Computed values

When rhombohedral Sn<sub>2</sub>Ge<sub>2</sub>SSe<sub>3</sub> (R-3m, No. 166) (+1.6% isotropic strain within the (0001) plane) is calculated with PET-MAD-S 1.6 (machine-learned potential), the energy relative to the unstrained cell is 3.042 meV/atom and the mean in-plane stress, positive in tension is 1.248 GPa. We ran PBEsol on trigonal PbZnTe<sub>2</sub> (P3m1, No. 156) and found that its theoretical smallest direct gap is 1.322 eV. We ran PBEsol on hexagonal CoPd (P-6m2, No. 187) and found that its volume is 13 Å³ per atom. When orthorhombic Cs<sub>2</sub>PbMgBr<sub>6</sub> (Pmm2, No. 25) is calculated with LDA (remark: without LO-TO splitting), the top optical phonon is 307 cm⁻¹. When rhombohedral TiRu (R-3m, No. 166) is calculated with LAK, the density of states within about 0.2 eV of the Fermi level is 0.710 states/eV per atom and the mean Fermi velocity is 5.569 10⁵ m/s. When Ga2AlP3 (C222) (+1.5% biaxial strain in the (010) plane) is calculated with PET-OMAD-S (machine-learned potential), the energy relative to the unstrained cell is 3.238 meV/atom and the mean in-plane stress, positive in tension is 1.716 GPa. We ran PBE on rocksalt GeC (Fm-3m, No. 225) and found that its density of states within about 0.2 eV of the Fermi level is 0.398 states/eV per atom and its mean Fermi velocity is 6.869 10⁵ m/s. We ran MACE-MPA-0 (machine-learned potential) on cubic Ni<sub>4</sub>TiSiO<sub>8</sub> (F-43m, No. 216) (in the Ni<sub>4</sub>TiGeO<sub>8</sub> lattice) (remark: without LO-TO splitting) and found that its top optical phonon is 724 cm⁻¹.